Si3C2Ge in Cm; LDA (remark: doubtful: it includes the strain energy of another functional's geometry); ΔH_f 0.18 eV/atom
BaZnSi in P63/mmc, (10-10) biaxial strain, ε_∥ = +2.4%, ε_⊥ = 0; MACE-MPA-0 (machine-learned potential); elastic strain energy 9.687 meV/atom; avg. in-plane stress (+ = tension) 2.231 GPa